Simulation summary

compound, symmetry, functional, interband part of Im ε(ω) at a photon energy of 0.5 eV, interband part of Im ε(ω) at a photon energy of 0.75 eV, interband part of Im ε(ω) at a photon energy of 1 eV, interband part of Im ε(ω) at a photon energy of 1.25 eV, interband part of Im ε(ω) at a photon energy of 1.5 eV, interband part of Im ε(ω) at a photon energy of 2 eV
orthorhombic Ti3Mn, Cmcm, DFT (r2SCAN), 61, 46, 36, 26, 21, 16